Within PBEsol, Pd₂IrSbTe₂ (001) in Pnma is found to have a surface energy σ of 0.6 J/m².
Within r2SCAN, MnCo (310) in Pm-3m is found to have a surface energy σ of 2.3 J/m².